Calculated properties

* Pb2HfTiO6 (P4/mmm): WC (remark: doubtful: it includes the strain energy of another functional's geometry) energy of formation -2.56 eV per atom
* GdMnP (gadolinium manganese phosphide) (P-62m, no. 189): PBE+U lattice constant a 6.927 Å, lattice constant c 3.930 Å
* zinc difluoride (ZnF2) (P3121, no. 152): DFT-PBEsol mean electron mass 0.52 electron masses
* ReCu2Cl6 (rhenium copper chloride) (R-3, no. 148): r2SCAN+rVV10 (remark: not the ground state; without LO-TO splitting) top optical phonon 344 cm⁻¹
* bismuth oxyselenide (Bi2O2Se) (I4/mmm, no. 139), +4.5% uniaxial strain along [001]: MS2 lowest optical phonon at the zone centre (negative if imaginary) 25.55 cm⁻¹
* titanium(IV) sulfide (TiS2) (P-3m1, no. 164), +3% biaxial strain in the (0001) plane, other dimensions held: GFN1-xTB (tight binding) (remark: doubtful: it relaxed to a cell whose proportions differ from the given one's by over 8%) density of states within about 0.2 eV of the Fermi level 0.446 states/eV per atom, mean Fermi velocity 0.958 10⁵ m/s, energy relative to the unstrained cell 13.00 meV/atom, mean in-plane stress, positive in tension 3.662 GPa
* Si3GeO8 (R-3, no. 148), -1.5% biaxial strain in the (0001) plane: HSE06@PBE calculated band gap 5.25 eV
* WMo3S8 (tungsten molybdenum sulfide) (P-6m2, no. 187): PBE+D3(BJ) lattice constant a 3.150 Å, lattice constant c 24.17 Å, density 5.823 g/cm³, mean distance to the nearest neighbour 2.402 Å